First-principles data

Within r²SCAN, a (011)-oriented GaPt surface (space group Pnma, No. 62) is found to have a surface energy of 1.08 J m⁻².
Within r2SCAN+U, a (110)-oriented Al₄NiGeO₉ surface (space group Cc, No. 9) (remark: may be polar) is found to have a surface energy of 1.96 J m⁻².
a (100)-oriented LaNaSb₂O₇ surface (space group Imma, No. 74) was studied in r²SCAN, where its surface energy equals 1.51 J m⁻².
The (110) surface of Zn15PdTe15 (space group Pmm2) was studied in r²SCAN, where its surface energy equals 0.59 J m⁻².
a (112̄3)-oriented CsXe₃₄I surface (space group P6̄m2, No. 187) was studied in r2SCAN+rVV10, where its surface energy equals 0.09 J m⁻².
When SiC (phase not stated) is measured, the mean surface energy is 2.8 J/m² (ceramic). Within r2SCAN+rVV10, a (213̄0)-oriented 8H-silicon carbide surface is found to have a surface energy of 3.64 J m⁻².
a (017)-oriented Co₃FeMn₄ surface (space group Immm, No. 71) was studied in r²SCAN, where its surface energy equals 2.40 J m⁻².
Within r²SCAN, the (11-21) surface of BaPd5 (space group P6/mmm) is found to have a surface energy of 1.24 J m⁻².